Formula; Symmetry; Method; Result
Ag3CuIn4Te8; P-4; r2SCAN+rVV10; "electron density of states mass 0.063 m_e; effective density of conduction states at 300 K 3.9e+17 per cm³; distance to the next conduction band 0.95 eV; hole mass 0.55 m_e; hole density of states mass 0.98 m_e; effective density of valence states at 300 K 2.4e+19 per cm³"
orthorhombic CrFeRb2Se4; Fddd; r2SCAN+rVV10; "electron density of states mass 2.8 m_e; effective density of conduction states at 300 K 1.2e+20 per cm³; distance to the next conduction band of its spin 0.08 eV; hole mass 4.6 m_e; hole density of states mass 8.3 m_e; effective density of valence states at 300 K 6e+20 per cm³"
cubic GdRbFr2F6; Fm-3m; r2SCAN; "electron density of states mass 0.29 m_e; effective density of conduction states at 300 K 4e+18 per cm³; distance to the next conduction band of its spin 0.42 eV; distance to the conduction bottom of the other spin 0.05 eV; hole mass 8.0 m_e; hole density of states mass 26 m_e"
monoclinic ZrCoRbS3; P21/m; r2SCAN; "electron density of states mass 1.0 m_e; effective density of conduction states at 300 K 2.5e+19 per cm³; distance to the next conduction band of its spin 0.24 eV; hole mass 5.8 m_e; hole density of states mass 10 m_e; effective density of valence states at 300 K 8e+20 per cm³"
Rb3Tb2HoTe6; C2/m; r2SCAN+rVV10; "electron density of states mass 1.3 m_e; effective density of conduction states at 300 K 3.8e+19 per cm³; distance to the next conduction band 0.23 eV; hole mass 0.52 m_e; hole density of states mass 1.0 m_e; effective density of valence states at 300 K 2.7e+19 per cm³"
monoclinic C10H16O; P21; r2SCAN+rVV10; "electron density of states mass 12 m_e; effective density of conduction states at 300 K 9.9e+20 per cm³; distance to the next conduction band 0.00 eV; hole mass 16 m_e; hole density of states mass 13 m_e; effective density of valence states at 300 K 1.2e+21 per cm³"
monoclinic C2H7N; P21/c; r2SCAN+rVV10; "electron density of states mass 3.7 m_e; effective density of conduction states at 300 K 1.8e+20 per cm³; distance to the next conduction band 0.36 eV; hole mass 9.7 m_e; hole density of states mass 13 m_e; effective density of valence states at 300 K 1.1e+21 per cm³"
rhombohedral TaPa3K4N8; R-3m; r2SCAN; "electron density of states mass 8.0 m_e; effective density of conduction states at 300 K 5.6e+20 per cm³; distance to the next conduction band 0.06 eV; hole mass 0.85 m_e; hole density of states mass 1.7 m_e; effective density of valence states at 300 K 5.7e+19 per cm³"
monoclinic C14H13NOS; P21; r2SCAN+rVV10; "electron density of states mass 11 m_e; effective density of conduction states at 300 K 9.8e+20 per cm³; distance to the next conduction band 0.00 eV; hole mass 9.4 m_e; hole density of states mass 9.7 m_e; effective density of valence states at 300 K 7.6e+20 per cm³"
PbCu(HF2)F4; P-1; r2SCAN; "electron density of states mass 2.9 m_e; effective density of conduction states at 300 K 1.3e+20 per cm³; hole mass 2.8 m_e; hole density of states mass 4.6 m_e; effective density of valence states at 300 K 2.5e+20 per cm³; distance to the next valence band 0.52 eV"
monoclinic ZnLi2GeO4; Pc; r2SCAN; "electron density of states mass 0.43 m_e; effective density of conduction states at 300 K 7.1e+18 per cm³; distance to the next conduction band 2.97 eV; hole mass 4.1 m_e; hole density of states mass 5.2 m_e; effective density of valence states at 300 K 3e+20 per cm³"
orthorhombic PtMgO3; Cmcm; r2SCAN; "electron density of states mass 4.3 m_e; effective density of conduction states at 300 K 2.3e+20 per cm³; distance to the next conduction band 0.00 eV; hole mass 2.6 m_e; hole density of states mass 5.3 m_e; effective density of valence states at 300 K 3.1e+20 per cm³"
monoclinic AgGe2AsS6; C2/c; r2SCAN; "electron density of states mass 1.3 m_e; effective density of conduction states at 300 K 3.5e+19 per cm³; distance to the next conduction band 0.13 eV; hole mass 0.94 m_e; hole density of states mass 1.6 m_e; effective density of valence states at 300 K 4.8e+19 per cm³"
orthorhombic KTaP4O13; P212121; r2SCAN; "electron density of states mass 10 m_e; effective density of conduction states at 300 K 8.4e+20 per cm³; distance to the next conduction band 0.00 eV; hole mass 19 m_e; hole density of states mass 16 m_e; effective density of valence states at 300 K 1.5e+21 per cm³"
Sr2Mg2Bi3; C2/m; r2SCAN+rVV10; "electron density of states mass 0.30 m_e; effective density of conduction states at 300 K 4.1e+18 per cm³; distance to the next conduction band 0.68 eV; hole mass 0.37 m_e; hole density of states mass 0.89 m_e; effective density of valence states at 300 K 2.1e+19 per cm³"
C10H22; P-1; r2SCAN+rVV10; "electron density of states mass 3.5 m_e; effective density of conduction states at 300 K 1.6e+20 per cm³; distance to the next conduction band 0.15 eV; hole mass 4.2 m_e; hole density of states mass 10 m_e; effective density of valence states at 300 K 8.2e+20 per cm³"
tetragonal C8H24FeGe4N2S10; I-4; r2SCAN+rVV10; "electron density of states mass 9.3 m_e; effective density of conduction states at 300 K 7.1e+20 per cm³; distance to the next conduction band of its spin 0.11 eV; hole mass 3.7 m_e; hole density of states mass 3.0 m_e; effective density of valence states at 300 K 1.3e+20 per cm³"
Li4CaN2; I41/amd; r2SCAN; "electron density of states mass 0.33 m_e; effective density of conduction states at 300 K 4.8e+18 per cm³; distance to the next conduction band 1.23 eV; hole mass 3.4 m_e; hole density of states mass 6.5 m_e; effective density of valence states at 300 K 4.2e+20 per cm³"
monoclinic Cu4Gd4Rb2S9; C2/m; r2SCAN; "electron density of states mass 1.5 m_e; effective density of conduction states at 300 K 4.5e+19 per cm³; distance to the next conduction band of its spin 0.62 eV; hole mass 1.6 m_e; hole density of states mass 2.0 m_e; effective density of valence states at 300 K 7e+19 per cm³"
rhombohedral Ga3AgCs2F12; R-3m; r2SCAN; "electron density of states mass 0.53 m_e; effective density of conduction states at 300 K 9.6e+18 per cm³; distance to the next conduction band 2.86 eV; hole density of states mass 39 m_e; effective density of valence states at 300 K 6.2e+21 per cm³; distance to the next valence band 0.00 eV"
orthorhombic RbBBr3; Pnnm; r2SCAN+rVV10; "electron density of states mass 1.1 m_e; effective density of conduction states at 300 K 2.8e+19 per cm³; distance to the next conduction band 0.00 eV; hole mass 3.0 m_e; hole density of states mass 4.6 m_e; effective density of valence states at 300 K 2.5e+20 per cm³"
K6SBr2Cl2; C2/m; r2SCAN+rVV10; "electron density of states mass 0.56 m_e; effective density of conduction states at 300 K 1.1e+19 per cm³; distance to the next conduction band 2.17 eV; hole density of states mass 19 m_e; effective density of valence states at 300 K 2.1e+21 per cm³; distance to the next valence band 0.01 eV"
monoclinic OsAg3I2F6; C2/m; r2SCAN; "electron density of states mass 26 m_e; effective density of conduction states at 300 K 3.4e+21 per cm³; distance to the next conduction band of its spin 0.00 eV; hole mass 1.2 m_e; hole density of states mass 1.8 m_e; effective density of valence states at 300 K 5.9e+19 per cm³"
rhombohedral PaNF; R-3m; r2SCAN; "electron density of states mass 20 m_e; effective density of conduction states at 300 K 2.2e+21 per cm³; distance to the next conduction band of its spin 0.05 eV; hole mass 6.8 m_e; hole density of states mass 20 m_e; effective density of valence states at 300 K 2.2e+21 per cm³"